Simulation summary

Crystal, Symmetry, Functional, Remark, Mixing energy relative to KH2N and NaH2N in the P21/m structure [meV atom⁻¹]
H4KN2Na, Pm, HSE06, doubtful: it includes the strain energy of another functional's geometry, 19.94